Formula, Symmetry, Case, Functional, Result
Al6PAs5, "R3, no. 146", -, HSE06+BSE, median optical transition energy E_med 4.495 eV
BiAs3Se6, "P21/m, no. 11", "(001) biaxial strain, ε = -0.75%", GW (G0W0@r2SCAN), calculated band gap 1.0 eV